Calculated properties

Q: What does r2SCAN give for C_O + F near the interface of amorphous SiO2 on amorphous InGaZnO4 (in the amorphous InGaZnO4, 5.4 Å away from interface 1) (remark: one site in one model; one charge is only metastable; the glass itself may hold the carrier; includes a wider rearrangement of the stack; an unsure charge correction; the same calculation in HSE06 missed its lab check)?
A: The transition level above valence band of amorphous InGaZnO4 (+5/+3) is 1.97 eV.